CH₃CH(CH₃)OH* → CH₃CH(CH₃)O* + H* on Ru(0001) precovered with 5.9 Cl/nm², A = 1.02 nm²; harmonic transition-state theory on RPBE//rev-vdW-DF2 (remark: may be too fast, as any rise to the separated fragments isn't counted); log10 of the forward rate constant in s⁻¹ at 200 °C 3.0; log10 of the forward rate constant in s⁻¹ at 300 °C 4.7; log10 of the forward rate constant in s⁻¹ at 400 °C 5.9